Formula, Symmetry, Case, Theory, Remark, Electron affinity [eV]
triclinic Cd2CuP2O8, P-1, "(001) slab, 6.5 Å thin film", PBEsol, -, 5.65
orthorhombic ordered GaSe0.5S0.5, Imm2, "two-dimensional (2D) nanosheet, 1 layer thick", r2SCAN, -, 3.53
hexagonal GeI2, P63mc, "two-dimensional (2D) nanosheet, 1 layer thick", HSEsol, -, 3.58
monoclinic Cu2HgGeS3Te, Cm, "(010) slab, 11.9 Å thin film", optB88-vdW, -, 4.97
orthorhombic bismuth indium oxide (BiInO3), Pna21, "(100) slab, 6.0 Å thin film", HSEsol, -, 3.25
Ga3Al2NP4, Cm, "(010) surface, 3.7 Å film", LDA, -, 3.80
Li2TeI6, -, two-dimensional (2D) nanosheet, PBEsol, -, 4.24
trigonal barium osmium cobalt oxide (BaOsCoO6), P312, "(11-20) slab, 10.2 Å thin film", r2SCAN+rVV10, -, 5.23
orthorhombic CdZn4S2Se3, Imm2, "(100) slab, 7.9 Å thin film", HSE06, -, 3.57
hexagonal InGaSeTe, P63mc, "two-dimensional (2D) nanosheet, 2 ML", MS1, doubtful, 4.42
α-TeVO4, -, "(001) slab, 6.0 Å thin film", r2SCAN, -, 3.85
rhombohedral cesium lanthanum telluride (CsLaTe2), R-3m, "(11-20) slab, 14.1 Å thin film", r2SCAN+D3(BJ)-ATM, -, 2.49
rhombohedral TlAsF6, R-3, "(11-20) slab, 11.3 Å thin film", mTASK, -, 2.10
TlSe-type InGaTe2, I4/mcm, "(100) surface, 12.4 Å film", HSE06, -, 4.78
trigonal magnesium actinium rhenium oxide (MgAcReO6), P312, "(11-20) slab, 10.5 Å thin film", HSEsol, -, 5.24
hexagonal ScSH, P-6m2, "(11-20) slab, 8.7 Å thin film", WC, -, 3.50